Calculated properties

α-cristobalite SiO2(101) with a surface fluorine density of 4.9 nm⁻², etch step (*O)SiF3 + CF2(g) → SiF3-CF2-*O (CF2 inserting into the Si-O back bond; once the site has reacted with 2 HF), supercell cross-section 1.63 nm² / transition-state theory on RPBE//r²SCAN+rVV10 (remark: r2SCAN+rVV10 missed its lab check on barriers) / log10 of the rate of crossing the barrier in s⁻¹ (from the gas at 1 Torr, per free site, 25 °C): -17.5 / log10 of the rate of crossing the barrier in s⁻¹ (from the gas at 1 Torr, per free site, 250 °C): -9.9 / log10 of the rate of crossing the barrier in s⁻¹ (from the gas at 1 Torr, per free site, 600 °C): -5.6
clean InP(001) with the (2×4) mixed-dimer reconstruction, reaction CBr4(g) → CBr3* + Br* (dissociative adsorption; CBr3 goes to the In atom and Br to the P atom) at the two atoms of one dimer (bare In and bare P), periodic surface cell, 2.77 nm² / transition-state theory on ωB97M-V//r²SCAN+rVV10 (remark: r2SCAN+rVV10 missed its lab check on barriers) / log10 of the rate of crossing the barrier in s⁻¹ (from the gas at 1 Torr, per free site, 400 °C): -3.0 / log10 of the rate of crossing the barrier in s⁻¹ (from the gas at 1 Torr, per free site, 550 °C): -2.1 / log10 of the rate of crossing the barrier in s⁻¹ (from the gas at 1 Torr, per free site, 700 °C): -1.6 / log10 of the rate constant of crossing the barrier in s⁻¹ (from the adsorbed state, 400 °C): 5.0 / log10 of the rate constant of crossing the barrier in s⁻¹ (from the adsorbed state, 550 °C): 6.3 / log10 of the rate constant of crossing the barrier in s⁻¹ (from the adsorbed state, 700 °C): 7.2
bromine-passivated silicon (001) surface with 2×1 periodicity, reaction H2(g) + Br* → H* + HBr(g) (exchange with a surface group; the two bonds swap partners) at a surface Si atom, periodic surface cell, 2.36 nm² / transition-state theory on r²SCAN+rVV10 (remark: not checked against measurements) / log10 of the rate of crossing the barrier in s⁻¹ (from the gas at 1 Torr, per free site, 400 °C): -10.9 / log10 of the rate of crossing the barrier in s⁻¹ (from the gas at 1 Torr, per free site, 600 °C): -7.5 / log10 of the rate of crossing the barrier in s⁻¹ (from the gas at 1 Torr, per free site, 800 °C): -5.3 / log10 of the rate of crossing the barrier in s⁻¹ (from the gas at 1 Torr, per free site, 1000 °C): -3.8
otherwise H-covered Si(001) with a (2×1) reconstruction, reaction Si3H8(g) → Si2H5* + SiH3* (dissociative adsorption) at neighbouring atoms of two dimers in one row (bare Ge and bare Ge), periodic surface cell, 2.36 nm² / transition-state theory on r²SCAN+rVV10 (remark: this method missed its lab check on barriers) / log10 of the rate of crossing the barrier in s⁻¹ (from the gas at 1 Torr, per free site, 400 °C): 1.5 / log10 of the rate of crossing the barrier in s⁻¹ (from the gas at 1 Torr, per free site, 600 °C): 1.2 / log10 of the rate of crossing the barrier in s⁻¹ (from the gas at 1 Torr, per free site, 800 °C): 1.0 / log10 of the rate of crossing the barrier in s⁻¹ (from the gas at 1 Torr, per free site, 1000 °C): 1.0 / log10 of the rate constant of crossing the barrier in s⁻¹ (from the adsorbed state, 400 °C): 9.5 / log10 of the rate constant of crossing the barrier in s⁻¹ (from the adsorbed state, 600 °C): 9.9